A neutral missing lithium atom (V$_\text{Li}$) in intermetallic LiMg [No. 38] (under -1.5% of biaxial strain in the (10-10) plane, 32-atom cell, Li-rich) was studied in MACE-MPA-0 (machine-learned potential), where its defect formation energy equals 0.8 eV. A neutral missing selenium atom (V$_\text{Se}$) in ordered MnS$_{0.5}$Se$_{0.5}$ [No. 166] (28-atom cell, from the pure elements) was studied in PET-OMat-S (machine-learned potential), where its defect formation energy equals 2.3 eV. A neutral silicon-on-nickel antisite (Si$_\text{Ni}$) (site 3 of 3) in cobalt nickel silicide CoNi$_3$Si$_4$ [No. 6] (32-atom cell, from the pure elements) was studied in r2SCAN (remark: doubtful: it includes the strain energy of another functional's geometry), where its defect formation energy equals 2.6 eV. Within PET-MAD-S 1.6 (machine-learned potential), a neutral missing bismuth atom (V$_\text{Bi}$) in Al$_2$SbBi [No. 115] (32-atom cell, from the pure elements) is found to have a defect formation energy of 3.2 eV. A neutral O vacancy (site 2 of 6) in InAlGa2O6 [Cm] (30-atom cell, from the pure elements) was studied in PBEsol, where its defect formation energy equals 3.0 eV. Within r2SCAN, the neutral boron interstitial (B$_\text{i}$) in CsCl-type ZnAg (32-atom cell, Ag-rich) (remark: doubtful: it includes the strain energy of another functional's geometry) is found to have a defect formation energy of 2.4 eV. Within PBEsol, a neutral Ga-on-Au antisite in AuGa2 [Fm-3m] (24-atom cell, Ga-rich) is found to have a defect formation energy of 0.0 eV. The neutral carbon self-interstitial (C$_\text{i}$) in tantalum carbide TaC [No. 186] (32-atom cell, C-rich) was studied in PBEsol, where its defect formation energy equals 1.8 eV. Within WC, the neutral fluorine self-interstitial (F$_\text{i}$) in LiAsF$_6$ [No. 148] (32-atom cell, from the pure elements) is found to have a defect formation energy of 1.5 eV. Within PET-MAD-S 1.6 (machine-learned potential), a neutral missing palladium atom (V$_\text{Pd}$) in palladium selenide PdSe$_2$ [No. 205] (24-atom cell, Pd-rich) is found to have a defect formation energy of 0.6 eV. A neutral missing germanium atom (V$_\text{Ge}$) in ordered Ge$_{1.5}$Si$_{1.5}$N$_4$ [No. 174] (28-atom cell, from the pure elements) was studied in PBEsol, where its defect formation energy equals 9.5 eV. Within PBEsol+D3(BJ), a neutral Sn vacancy in ZnSnP2 [P-4m2] (32-atom cell, from the pure elements) (remark: doubtful: it includes the strain energy of another functional's geometry) is found to have a defect formation energy of 5.2 eV.